According to r2SCAN+SOC, Pd8AuSn6 (R-3) has a density of electronic states g(E) within roughly 0.4 eV on either side of the Fermi level of 0.375 states/eV per atom.